Compound; Symmetry; System; Functional; Result
(001) Sr2IrSi3 surface; Fmmm; terminated by half a plane of Sr, with 2 Si beneath; r²SCAN; outward displacement of the outermost Sr atoms relative to the slab centre -0.28 Å
Nb2CS MAX phase; P63/mmc; (0001) surface, ending in half a plane of S over Nb; r²SCAN; outward displacement of the outermost S atoms relative to the slab centre -0.13 Å